DFT results

| crystal | space group | case | functional | remark | result |
|---|---|---|---|---|---|
| the gas-phase dissociative electron attachment e⁻ + SiH2ClI → SiH2Cl + I⁻ | - | - | B2GP-PLYP-D3(BJ)//ωB97X-D3(BJ) | not checked against measurements | thermochemical reaction threshold ΔE(0 K) 0.22 eV |
| wurtzite GaN | #186 | fluorine–arsenic complex (F_i–As_N), charge -1, atom: As with 4 Ga at 2.24 to 2.26 Å, part of the defect | r2SCAN ΔSCF | such values missed their lab check | As 3d core-level binding energy shift relative to substitutional As on the Ga site in charge state +2 -5.39 eV; initial-state contribution to the As 3d core-level shift relative to substitutional As on the Ga site in charge state +2 -5.45 eV; final-state screening term in ΔE_B(As 3d) relative to As_Ga(q = +2) 0.06 eV |
| *SiF3N(CH3)2 → *N(CH3)2 + *SiF3 on the Si-terminated (111) facet of NiSi2 | - | - | harmonic transition-state theory on optB88-vdW//rev-vdW-DF2 | the same calculation in rev-vdW-DF2 missed its lab check on barriers | log10(k_1/s⁻¹), forward step, T = 200 °C 2.5; log10(k_1/s⁻¹), forward step, T = 300 °C 3.9; log10(k_1/s⁻¹), forward step, T = 400 °C 4.9; log₁₀(k_−1/s⁻¹), reverse step, per site with θ = 1 for each reacting adsorbate, T = 300 °C -0.2; log10 of the reactive uptake coefficient per gas-surface collision at T = 300 °C -8.1 |
| the reaction AlH(CH3)2Cl* → AlH(CH3)2* + Cl* on Al/Ni-terminated NiAl(110) | - | - | RPBE//rev-vdW-DF2 | - | E_a from the adsorbed reactant 0.52 eV |
| free-standing (111) slab of polar orthorhombic (Pca21) ZrO2 with 5 cation layers | - | substitutions of 2 N for 3 O on both sides, 1 per 46 Å² cell on each, polar c-axis | one-shot HSE06 on r2SCAN+rVV10 orbitals and geometries | this method missed its lab check; it may have no barrier to the lower form; only metastable; the k-mesh can miss a band edge | ionization energy from the bulk VBM at the positive polar surface 7.94 eV; E_vac − E_VBM(bulk) at the negative polar surface 7.78 eV |
| gaseous Mo(PMe3) | - | name: (trimethylphosphine)molybdenum | ωB97M-V//ωB97X-D3(BJ) | a ground state's spin is unsure | spin degeneracy of the electronic ground state 7 |
| InGaZnO4 (amorphous) | - | In atom (bonded to 5 O at 2.06 to 2.20 Å), pristine, quenched model 5 | r2SCAN | such values missed their lab check, which had only other elements; a learned potential made the glass; the sign means little, as η is near 1 | ¹¹⁵In nuclear quadrupole coupling constant (C_Q) -75 MHz; quadrupolar asymmetry parameter η_Q 1 |
| isolated neutral Tc–Pd atom pair | - | lowest-lying state found, measured from the free-atom dissociation limit | scalar-relativistic LDA | not checked against measurements | energy relative to the separated atoms at R = 0.7 Å 943.6 eV; energy relative to the separated atoms at R = 0.8 Å 544.7 eV; energy relative to the separated atoms at R = 0.9 Å 319.0 eV; energy relative to the separated atoms at R = 1 Å 191.1 eV; energy relative to the separated atoms at R = 1.1 Å 115.8 eV; energy relative to the separated atoms at R = 1.2 Å 69.96 eV |
| non-crystalline SiO2 with 4.1 surface OH groups per square nanometer | - | reaction [C4H12NSi]* + Mo(C6H6)2 → [C4H12NSi]Mo(C6H6)* + C6H6 at a full inhibitor layer of bis(dimethylamino)dimethylsilane (bound by SiMe2(NMe2)2 + H* → SiC4H12N* + C2H7N; 2.1 per nm²), less one molecule per cell,, supercell area of 1.45 nm² | rev-vdW-DF2//r2SCAN+rVV10 | not checked against measurements; a structure isn't fully relaxed; one patch of a glass that a learned potential made; the reference layer relaxed to a lower form; the slab has a lower form | ΔE_rxn (separated reactants → adsorbed products) 1.58 eV; energy of the separated products relative to the separated reactants 1.98 eV |
| amorphous Ga-Zn mixed oxide with a molar Ga-to-Zn ratio of 1:5 | - | Zn atom (bonded to 4 O at 1.92 to 2.06 Å), pristine, quenched model 1 | LAK on r2SCAN geometries | such values missed their lab check; a learned potential made the glass | ⁶⁷Zn NMR quadrupolar coupling parameter C_Q 23.9 MHz |
| Ge-O hydrolysis step in acidic wet etching of GeO2 (modeled by the GeCl3-OGeH3 cluster) with aqueous H3O⁺ | - | explicit solvation by 3 further H2O, 1 mol dm⁻³ etchant, by an associative mechanism | ωB97M-V/SMD//B3LYP-D4 | this method missed its lab check | activation free energy at 25 °C (largest rise from the reactants or any earlier minimum) 66.8 kJ mol⁻¹; base-10 logarithm of the per-bond Eyring rate in s⁻¹ at 25 °C and an etchant concentration of 1 mol L⁻¹ 1.1; base-10 logarithm of the second-order rate constant per bond in L/(mol·s) from the Eyring equation at 25 °C and infinite dilution 1.1 |
| 2H-AlN | - | arsenic replacing aluminum (As_Al), charge -1, spin 1/2, about Cs symmetry, nucleus: As with 2 N at 1.95 Å, part of the defect and with the most spin | DD-PBE0 on HSE06 geometries | this charge is never the stable one | C_Q(⁷⁵As) -175 MHz; Voronoi atomic spin population ρ 0.470 electrons |